Calculated properties

Within r²SCAN on HSE06 geometries, a F–Ge defect pair (F_O–Ge_Al) in alpha-Al₂O₃ in R3̄c (-1 charge state, S = 1/2, symmetry close to C1) (remark: this charge is never the stable one) is found to have a net spin magnetization summed over all Al sites of 0.06 electrons, a net spin magnetization summed over all F sites of 0.01 electrons, a net spin magnetization summed over all Ge sites of 0.56 electrons and a net spin magnetization summed over all O sites of 0.37 electrons.
Within DD-PBE0 on HSE06 geometries, a Hf–Mg defect pair (Hf_Al–Mg_Al) in wurtzite AlN in P6₃mc (q = -1, S = 1/2, approximate Cs symmetry) is found to have a net spin magnetization summed over all Al sites of 0.37 electrons, a net spin magnetization summed over all Hf sites of 0.31 electrons, a net spin magnetization summed over all Mg sites of 0.00 electrons and a net spin magnetization summed over all N sites of 0.32 electrons.